r2SCAN predicts that LaCuAl₃ in #119 has a plasma frequency of 4.24 eV, a rms Fermi velocity of 6.83 ×10⁵ m/s, a resistivity times mean free path of 19.7 ×10⁻¹⁶ Ω m², a lowest plasma frequency of 3.54 eV, a highest plasma frequency of 4.55 eV and a resistivity times mean free path along best axis of 18.3 ×10⁻¹⁶ Ω m².
r2SCAN+rVV10 gives C₅H₅NO₅S in #19 a mean Bader charge (C) of 0.61 e, a mean Bader charge (H) of 0.14 e, a mean Bader charge (O) of -1.26 e, a mean Bader charge (N) of -1.24 e and a mean Bader charge (S) of 3.80 e.
r2SCAN predicts that Sc4Ru2PdGa in R-3m has an absorption of a small sphere in water (400 to 700 nm) of 17 μm²/μm³ and an absorption of a small sphere in water (700 to 1350 nm) of 7.1 μm²/μm³.
r2SCAN predicts that YScPdCu in Amm2 has a nearest neighbours (Pd–Cu) of 2.72 Å, a nearest neighbours (Sc–Cu) of 2.80 Å and a nearest neighbours (Y–Pd) of 2.82 Å.
r2SCAN predicts that La₂Cr₂Ge₂N in #12 has an electrons per atom (filled shells, Ge 4s) of 1.4, a band centre from the Fermi level (filled shells, Ge 4s) of -8.59 eV, an electrons per atom (filled shells, Ge 4p) of 3.0, a band centre from the Fermi level (filled shells, Ge 4p) of -2.40 eV, an electrons per atom (filled shells, N 2p) of 4.0 and a band centre from the Fermi level (filled shells, N 2p) of -3.69 eV.
r2SCAN gives LaAm₄N₅ in #87 a calculated band gap with spin-orbit coupling of 0.00 eV.
r2SCAN predicts that CrMn₂CuN in #115 has a calculated band gap of 0.00 eV.
r2SCAN+rVV10 gives CuAu2GeTe4 in I-4 a states at the Fermi level per eV per atom of its element (Cu 3d) of 0.31, a states at the Fermi level per eV per atom of its element (Au 5d) of 0.28, a states at the Fermi level per eV per atom of its element (Ge 4s) of 0.019, a states at the Fermi level per eV per atom of its element (Ge 4p) of 0.079, a states at the Fermi level per eV per atom of its element (Te 5s) of 0.008 and a states at the Fermi level per eV per atom of its element (Te 5p) of 0.60.